Computed values

Task: estimate the PBEsol on HSE06 geometries result for Sc on Ga's site next to a vacancy of N in wurtzite GaN in P63mc (charge +2, spin 1/2, about Cs symmetry, nucleus: Ga with 4 N at 1.92 to 1.98 Å, 6.35 Å from the atom with the most spin, mean of 2 alike).
Answer: CQ(⁶⁹Ga) 13.0 MHz and net spin within the atom's Voronoi cell 0.004 electrons

Task: estimate the HSE06 hybrid DFT result for a defect pair of a Ti-on-Ga substitution and a Zn-on-Ga substitution in monoclinic Ga2O3 (charge +1, spin 1/2, on the Ga site with 4 O at a mean 1.84 Å and the Ga site with 6 O at a mean 2.00 Å, about C1 symmetry, nucleus: Ga with 6 O at 1.93 to 2.07 Å, 2.04 Å from the atom with the most spin) (remark: the sign means little, as η is near 1).
Answer: CQ(⁶⁹Ga) 11.1 MHz and quadrupolar asymmetry parameter ηQ 0.93